compound & symmetry & case & theory & remark & result & experiment \\
\hline
HfBa$_2$S$_4$ & I4/mmm & -2.25% biaxial strain in the (001) plane, other dimensions held & HSE06 & - & calculated smallest direct gap 1.410 eV & - \\
In2Sc3N5 & R3m & - & optPBE-vdW & - & formation energy -1.1 eV per atom & - \\
NiIr$_4$ & R-3m & -1% biaxial strain in the (0001) plane & r2SCAN & - & density of states within about 0.2 eV of the Fermi level 1.092 states/eV per atom; energy relative to the unstrained cell 6.678 meV/atom; mean in-plane stress, positive in tension -8.056 GPa & - \\
ordered Ba$_{0.25}$Ca$_{0.75}$Si$_2$ & R32 & - & PBEsol & - & formation energy -0.4 eV per atom & - \\
NbTl$_2$RbSe$_4$ & I-42m & at 1 GPa & LDA & - & calculated smallest direct gap 1.945 eV & - \\
AlSc$_6$N$_7$ & I4/mmm & - & PET-OMAD-S (machine-learned potential) & - & volume 11 Å³ per atom & - \\
orthorhombic GeS & Pnma & +0.8% uniaxial strain along [001] & LDA & doubtful: it relaxed to a cell whose proportions differ from the given one's by over 8% & lowest optical phonon at the zone centre (negative if imaginary) 55.06 cm⁻¹ & - \\
CaS & P6$_3$/mmc & -0.5% uniaxial strain along [11-20] & r2SCAN & - & calculated band gap 3.0 eV & unstrained CaS (NaCl type, Fm-3m): band gap = 4.43 eV (single crystal, 2 K, indirect, X conduction band to Γ valence band) \\